First-principles data

MoWO4Cl4 [Pm, no. 6] was studied in HSE06+BSE, where its binding energy of the lowest zero-momentum exciton equals 1.348 eV and its energy of the lowest optically active exciton equals 2.476 eV.